r²SCAN+D3(BJ)-ATM run on Cs2IrClBr5 (I4mm) finished: density of states within about 0.2 eV of the Fermi level = 0.679 states/eV per atom, spin polarisation near the Fermi level = -93.39 %, largest spin moment on one atom = 0.561 μB
hybrid DFT (HSE06) run on Ni₂V₄P₃, slab cut parallel to the (010) plane, ~10 Å thick ({10-10} of the parent hexagonal lattice), outermost V replaced by W finished: density of states within about 0.2 eV of the Fermi level = 0.361 states/eV per atom
WC run on monoclinic NiPd (001) (#12), slab thickness = 13.0 Å finished: density of states within about 0.2 eV of the Fermi level = 1.554 states/eV per atom, spin polarisation near the Fermi level = -78.89 %, largest spin moment on one atom = 0.854 μB
DFT (PBEsol) run on tetragonal La₄Ba (101) (#139), slab thickness = 3.7 Å finished: density of states within about 0.2 eV of the Fermi level = 2.527 states/eV per atom
vdW-DF-cx run on tetragonal Pd₅Rh (#123) finished: density of states within about 0.2 eV of the Fermi level = 2.033 states/eV per atom
vdW-DF-cx run on orthorhombic WSi₂C₃ (010) (#44), slab thickness = 19.1 Å finished: density of states within about 0.2 eV of the Fermi level = 0.328 states/eV per atom
HSE06+D3(BJ) run on TaPt2S2Se4 (Cm), sheet, 2 layers finished: density of states within about 0.2 eV of the Fermi level = 0.301 states/eV per atom
HSEsol+SOC run on tetragonal ZrY₂P₃ (100) (#139), slab thickness = 5.8 Å finished: density of states within about 0.2 eV of the Fermi level = 0.367 states/eV per atom